DFT results

compound; space group; system; theory; surface energy γ [J m-2]
Al2F7; R3m; (11-20) surface; r2SCAN meta-GGA; 0.94